Task: estimate the LDA result for WMo2 intermetallic in No. 164 (+2.4% [0001] uniaxial strain).
Answer: near-Fermi-level density of states (DOS, window half-width ≈ 0.2 eV) 0.542 states/eV per atom and ⟨v_F⟩ 7.753 10⁵ m/s

Task: estimate the GGA-PBE result for cadmium metastannate in No. 12.
Answer: V/N 14.6 Å3/atom

Q: What does rigid-ion Morse (force field) give for Sn3SiO8 in No. 5 (remark: without LO-TO splitting)?
A: The highest optical phonon frequency at Γ is 844 cm-1.

Q: What does r²SCAN give for SnGeSeS3 in No. 1 (-1% [001] uniaxial strain)?
A: The calculated direct band gap is 2.206 eV.

Q: What does GGA-PBEsol give for samarium monosulphide in No. 225 (uniaxially strained by +2% along [110], zero transverse strain)?
A: The magnetization M is 2.93 Bohr magnetons per atom.

Task: estimate the PET-OMat-S (machine-learned potential) result for a 2D slab of gallium(III) nitride (remark: without LO-TO splitting).
Answer: highest optical phonon frequency at Γ 691 cm-1

Q: What does PBE+D3 give for rhombohedral elemental antimony in No. 166?
A: The wavenumber of the lowest-lying optical phonon at the Brillouin zone centre (negative if imaginary) is 103.1 cm-1.

Q: What does r²SCAN give for CuGe3SSe3 in No. 160?
A: The near-Fermi-level density of states (DOS, window half-width ≈ 0.2 eV) is 0.432 states/eV per atom.